Simulation summary

r2SCAN meta-GGA predicts that a neutral oxygen monovacancy (V_O) (next to 2 Ir and 1 Ti) in TiIrO₄ (titanium iridium oxide) (space group Cmmm) (24 atoms/cell) has a mean radial displacement of the defect's first coordination shell (positive outward) of -0.048 angstrom and a maximum host-atom displacement of 0.097 angstrom.

r2SCAN meta-GGA gives a neutral gold monovacancy (V_Au) in Pd-Au compound PdAu (space group R3̄m) (32 atoms/cell) a mean radial displacement of the defect's first coordination shell (positive outward) of -0.052 angstrom and a maximum host-atom displacement of 0.076 angstrom.

r2SCAN meta-GGA predicts that a neutral carbon monovacancy (V_C) in Zr₂InC MAX phase (32 atoms/cell) has a mean radial displacement of the defect's first coordination shell (positive outward) of 0.079 angstrom and a maximum host-atom displacement of 0.081 angstrom.

r²SCAN+D3(BJ) predicts that a neutral indium antisite on the sulfur site (In_S) in In₄Se₃S (space group P3m1) (32 atoms/cell) has a mean radial displacement of the defect's first coordination shell (positive outward) of 0.004 angstrom and a maximum host-atom displacement of 0.111 angstrom.